First-principles data

r2SCAN+rVV10 gives monoclinic C12H7FeNO3S3 in P21, monoclinic an EFG tensor eigenvalue Vzz for N of 3.34 ×10²¹ V/m², an EFG asymmetry (N) of 0.58, a magnitude of the N quadrupole coupling constant of 1.65 MHz, a highest-frequency N NQR line of 1.48 MHz, an EFG tensor eigenvalue Vzz for Fe of 6.78 ×10²¹ V/m² and an EFG asymmetry (Fe) of 0.47.
r²SCAN predicts that tetragonal Ti2Co2RhIrSi2 in P-4m2, tetragonal has an EFG tensor eigenvalue Vzz for Si of 0.22 ×10²¹ V/m² and an EFG asymmetry (Si) of 0.92.
r²SCAN predicts that tetragonal Ca2TiRh4As3 in P-4m2, tetragonal has an EFG tensor eigenvalue Vzz for Ca of -0.67 ×10²¹ V/m², an EFG asymmetry (Ca) of 0.39, a magnitude of the Ca quadrupole coupling constant of 0.664 MHz, a highest-frequency Ca NQR line of 0.140 MHz, an EFG tensor eigenvalue Vzz for Ti of 0.71 ×10²¹ V/m² and an EFG asymmetry (Ti) of 0.00.
r2SCAN+U gives monoclinic Rb2Cu2Si8O19 in P21/m, monoclinic an EFG tensor eigenvalue Vzz for Cu of -10.2 ×10²¹ V/m², an EFG asymmetry (Cu) of 0.02, a magnitude of the Cu quadrupole coupling constant of 54.4 MHz and a highest-frequency Cu NQR line of 27.2 MHz.
r²SCAN predicts that CaPdGa2Si in Cmcm has an EFG tensor eigenvalue Vzz for Ca of -1.56 ×10²¹ V/m², an EFG asymmetry (Ca) of 0.02, a magnitude of the Ca quadrupole coupling constant of 1.54 MHz, a highest-frequency Ca NQR line of 0.331 MHz, an EFG tensor eigenvalue Vzz for Pd of 5.92 ×10²¹ V/m² and an EFG asymmetry (Pd) of 0.24.
r²SCAN predicts that monoclinic Mg5ScS6 in C2/m, monoclinic has an EFG tensor eigenvalue Vzz for Sc of 4.18 ×10²¹ V/m², an EFG asymmetry (Sc) of 0.36, a magnitude of the Sc quadrupole coupling constant of 22.2 MHz and a highest-frequency Sc NQR line of 4.70 MHz.
r²SCAN predicts that tetragonal ScMgZrCu in P4mm, tetragonal has an EFG tensor eigenvalue Vzz for Sc of -0.89 ×10²¹ V/m², an EFG asymmetry (Sc) of 0.00, a magnitude of the Sc quadrupole coupling constant of 4.75 MHz, a highest-frequency Sc NQR line of 1.02 MHz, an EFG tensor eigenvalue Vzz for Mg of -0.73 ×10²¹ V/m² and an EFG asymmetry (Mg) of 0.00.
r²SCAN gives orthorhombic La4AlSnO in Cmcm, orthorhombic an EFG tensor eigenvalue Vzz for Al of -0.76 ×10²¹ V/m², an EFG asymmetry (Al) of 0.70, a magnitude of the Al quadrupole coupling constant of 2.71 MHz, a highest-frequency Al NQR line of 0.754 MHz, an EFG tensor eigenvalue Vzz for Sn of -5.69 ×10²¹ V/m² and an EFG asymmetry (Sn) of 0.80.
r2SCAN+rVV10 predicts that Cs3Nb2Cl9 in P63/mmc has an EFG tensor eigenvalue Vzz for Nb of -9.51 ×10²¹ V/m², an EFG asymmetry (Nb) of 0.01, a magnitude of the Nb quadrupole coupling constant of 73.6 MHz and a highest-frequency Nb NQR line of 12.3 MHz.
r²SCAN predicts that monoclinic silver monofluorophosphate in C2/c, monoclinic has an EFG tensor eigenvalue Vzz for P of 7.62 ×10²¹ V/m², an EFG asymmetry (P) of 0.04, an EFG tensor eigenvalue Vzz for F of 17.1 ×10²¹ V/m² and an EFG asymmetry (F) of 0.06.
r²SCAN gives monoclinic GaAl2(PO4)3 in C2, monoclinic an EFG tensor eigenvalue Vzz for Ga of 2.55 ×10²¹ V/m², an EFG asymmetry (Ga) of 0.16, a magnitude of the Ga quadrupole coupling constant of 10.5 MHz, a highest-frequency Ga NQR line of 5.29 MHz, an EFG tensor eigenvalue Vzz for Al of 1.14 ×10²¹ V/m² and an EFG asymmetry (Al) of 0.44.
r²SCAN predicts that monoclinic Zr2V3Ge4 in P21/c, monoclinic has an EFG tensor eigenvalue Vzz for Zr of -1.62 ×10²¹ V/m², an EFG asymmetry (Zr) of 0.86, a magnitude of the Zr quadrupole coupling constant of 6.90 MHz and a highest-frequency Zr NQR line of 1.87 MHz.